When Sn in hcp Ru at the symmetric tilt grain boundary with boundary plane (11-24) and rotation axis [1-100] (one solute atom per 0.65 nm²) is calculated with RPBE (remark: only its sign in r2SCAN was checked against measurements), the Rice-Wang strengthening energy per solute atom (positive = strengthening, negative = embrittling), solute in its most stable site on either fracture surface is -2.02 eV.

We ran CCSD(T)//ωB97X-D3(BJ) on the electron-induced ion-pair dissociation of gaseous W(CO)3(PH3) into PH3⁺ and W(CO)3⁻ (remark: not checked against measurements) and found that its thermochemical threshold at 0 K is 9.46 eV.